First-principles data

monoclinic ZrO2 [P21/c], Cl on O's site next to Si on Zr's site, charge 0, spin 1/2, on the O site with 3 Zr at a mean 2.09 Å, about C1 symmetry, nucleus: Zr with 7 O at 2.05 to 2.32 Å, 5.65 Å from the atom with the most spin / HSE06 (remark: hardly checked against measurements for such a metal; this charge is never the stable one; much of the isotropic part may be the PAW potential's error; the isotropic part is numerically unsure by about 3 MHz; the orbital term is left out, and may be large; the isotropic part lacks core polarization) / ⁹¹Zr hyperfine interaction tensor eigenvalue closest to zero: -5.76 MHz / ⁹¹Zr hyperfine interaction tensor eigenvalue of second-largest magnitude: -6.79 MHz / ⁹¹Zr principal hyperfine coupling constant of largest magnitude: -7.23 MHz